Simulation summary

Task: estimate the TASK result for oxygen vacancy with incorporated nitrogen near the interface between amorphous Al2O3 and the amorphous InGa3Zn2O8 beneath it (within non-crystalline InGa3Zn2O8, 1.1 Å from interface no. 1) (remark: one site in one model; a metastable level in HSE06; includes a wider rearrangement of the stack; the same calculation in HSE06 missed its lab check).
Answer: transition level above valence band of amorphous InGa3Zn2O8 (+3/+2) 1.48 eV, transition level above valence band of amorphous InGa3Zn2O8 (+2/+1) 1.43 eV and transition level above valence band of amorphous InGa3Zn2O8 (+1/0) 1.15 eV